Simulation summary

compound  system  functional  remark  excess-N formation energy E$_f$ relative to the stoichiometric interface (μ$_N$ from N$_2$ at 0 K, uncorrected) [eV per N added]
(0001)-oriented wurtzite Al$_{0.67}$Sc$_{0.33}$N between shorted (110)-oriented tungsten electrodes  8 cation planes thick, ordered alloy with zigzag chains of the rarer cation, bcc W strained to fit the film, abrupt single-domain model, with 2/3 N added for each outermost cation at its top interface, polarized away from the top interface  RPBE on r2SCAN+rVV10 geometries  not checked against measurements; an electrode reconstructed; includes any change in the interface's reconstruction  -0.24
ferroelectric o-phase (Pca21) Hf$_{0.5}$Zr$_{0.5}$O$_2$ (001) layer between two grounded O-terminated IrO$_2$ (100) contacts  8 cation planes thick, ordered alloy, rutile IrO2 strained to fit the film, abrupt single-domain model, polarization counted from cubic fluorite, with 1/2 N added for each outermost cation at its top interface, polarized toward the top interface  r2SCAN+rVV10  not checked against measurements; the reference film became distorted at an interface; includes any change in the interface's reconstruction  1.72